Calculated properties

According to r²SCAN, the (2 1 1) surface plane of Ti2TaSi2 in P4/mbm has a work function φ of 4.18 eV.

According to r²SCAN, the (110) surface of Hf5Zn3 in P4/mmm has a work function φ of 4.27 eV.